{"formula": "the aqueous cleavage of the Ge-F bond of [GeF4-F]⁻ by water", "case": "3 further explicit waters, in pure water, associative path", "xc": "ωB97M-V/SMD//B3LYP-D4", "remark": "this method missed its lab check; in ωB97M-V/SMD it lies below a neighboring minimum, so is no barrier from that side", "Gibbs free energy of the second transition state (H transfer) relative to the separated reactants at 25 °C [kJ/mol]": -18.6}
{"formula": "the aqueous cleavage of the Ga-P bond of Ga(OH)2(H2O)-PH2 (a cluster model of GaP) by water", "case": "3 further explicit waters, in pure water, hydrolysis", "xc": "DLPNO-CCSD(T)/CBS//B3LYP-D4 plus ωB97M-V/SMD solvation", "remark": "this method missed its lab check; in ωB97M-V/SMD it lies below a neighboring minimum, so is no barrier from that side; includes the metal's uptake of water; the metal may hold too few waters", "relative free energy of TS2 at 25 °C (Ga-P cleavage, separated reactants taken as zero) [kJ/mol]": 15.2}
{"formula": "OH⁻-induced cleavage in water of the Ge–Si bond in a Ge(OSiH3)(SiH3)2-SiH3 cluster representing SiGe below its native oxide layer", "case": "explicit solvation by 3 further H2O, 1 mol dm⁻³ etchant, by an associative mechanism", "xc": "LC-ωPBE-D3(BJ)/SMD//B3LYP-D4", "remark": "this method missed its lab check; no saddle was found, so a constrained structure stands in for it", "relative free energy of TS2 at 25 °C (Ge-Si cleavage, separated reactants taken as zero) [kJ/mol]": 115.8}
{"formula": "the aqueous cleavage of the Si-O bond of Si(CH=CH2)(OH)2-OSiH3 (a cluster model of a low-k film or a silane's monolayer) by water (helped by H3PO4)", "case": "3 further explicit waters, etchant at 1 mol/L, associative path", "xc": "ωB97M-V/SMD//B3LYP-D4", "remark": "this method missed its lab check; in ωB97M-V/SMD it lies below a neighboring minimum, so is no barrier from that side", "Gibbs free energy of the second transition state (H transfer) relative to the separated reactants at 25 °C [kJ/mol]": 83.5}
{"formula": "aqueous cleavage of the Si-O bond of Si((CH2)3NH2)(OH)2-OSiH3 (a cluster model of a low-k film or a silane's monolayer) by HF with H3O⁺", "case": "3 additional explicit water molecules, 1 M preassociated etchant, associative pathway", "xc": "r2SCAN-D4/SMD//B3LYP-D4", "remark": "this method missed its lab check; in ωB97M-V/SMD it lies below a neighboring minimum, so is no barrier from that side", "Gibbs free energy of the second transition state (H transfer) relative to the separated reactants at 25 °C [kJ/mol]": -14.5}
{"formula": "the aqueous cleavage of the Si-O bond of Si(OSiH3)2F-OSiH3 (a cluster model of SiO2) by H3PO4 with H3O⁺", "case": "3 further explicit waters, etchant at 1 mol/L, its parts already together, associative path", "xc": "ωB97M-V/SMD//B3LYP-D4", "remark": "this method missed its lab check; in ωB97M-V/SMD it lies below a neighboring minimum, so is no barrier from that side", "Gibbs free energy of the second transition state (H transfer) relative to the separated reactants at 25 °C [kJ/mol]": 55.2}
{"formula": "breaking of the Si-N bond by H2F3⁻(aq) in SiN_x modeled as the cluster Si(NH2)3-N(SiH3)2", "case": "explicit solvation by 3 further H2O, 1 mol dm⁻³ etchant, by an associative mechanism", "xc": "r2SCAN-D4/SMD//B3LYP-D4", "remark": "this method missed its lab check; in ωB97M-V/SMD it lies below a neighboring minimum, so is no barrier from that side", "Gibbs free energy of the second transition state (H transfer) relative to the separated reactants at 25 °C [kJ/mol]": -11.4}
{"formula": "wet-etch step in which HF and H3O⁺ in water jointly break the B-O bond of the B2O3 cluster model B(OH)2-OB(OH)2", "case": "3 additional explicit water molecules, 1 M preassociated etchant, associative pathway", "xc": "ωB97M-V/C-PCM//B3LYP-D4", "remark": "this method missed its lab check; in ωB97M-V/SMD it lies below a neighboring minimum, so is no barrier from that side", "Gibbs free energy change from the isolated reactants to the second transition state (involving 2 H transfers) at 25 °C [kJ/mol]": 25.5}
{"formula": "the aqueous cleavage of the Si-Br bond of SiH3-Br by F⁻", "case": "3 further explicit waters, etchant at 1 mol/L, associative path", "xc": "PBE0-D3(BJ)/SMD//B3LYP-D4", "remark": "this method missed its lab check; no saddle was found, so a constrained structure stands in for it", "relative free energy of TS2 at 25 °C (Si-Br cleavage, separated reactants taken as zero) [kJ/mol]": -12.5}
{"formula": "H3PO4-assisted hydrolysis of the Si–N bond of SiF-NH at a corner of the Si4(NH)6 cage (silicon nitride cluster model, other corners H-terminated) in aqueous solution", "case": "explicit solvation by 3 further H2O, 1 mol dm⁻³ etchant, by an associative mechanism", "xc": "r2SCAN-D4/SMD//B3LYP-D4", "remark": "this method missed its lab check; in ωB97M-V/SMD it lies below a neighboring minimum, so is no barrier from that side", "Gibbs free energy of the second transition state (H transfer) relative to the separated reactants at 25 °C [kJ/mol]": -11.8, "Gibbs free energy of TS3 (H transfer) relative to the separated reactants at 25 °C [kJ/mol]": -37.4}
{"formula": "the aqueous cleavage of the Si-N bond of Si(NH2)2F-N(SiH3)2 (a cluster model of silicon nitride) by water (helped by H3PO4)", "case": "3 further explicit waters, etchant at 1 mol/L, associative path", "xc": "PBE0-D3(BJ)/SMD//B3LYP-D4", "remark": "this method missed its lab check; in ωB97M-V/SMD it lies below a neighboring minimum, so is no barrier from that side", "Gibbs free energy of the second transition state (H transfer) relative to the separated reactants at 25 °C [kJ/mol]": -3.6, "ΔG(TS5) vs. separated reactants (H transfer, 25 °C) [kJ/mol]": -52.9}
{"formula": "Si-N cleavage by F⁻(aq) + NH4⁺(aq) in SiF3-NHSiH3 (SiN cluster model)", "case": "3 additional explicit water molecules, 1 M preassociated etchant, associative pathway", "xc": "PBE0-D3(BJ)/SMD//B3LYP-D4", "remark": "this method missed its lab check; in ωB97M-V/SMD it lies below a neighboring minimum, so is no barrier from that side", "Gibbs free energy of TS2 (Si–O bond formation) relative to the separated reactants at 25 °C [kJ/mol]": 14.2, "ΔG(TS4) vs. separated reactants (2 H transfers, 25 °C) [kJ/mol]": -26.3}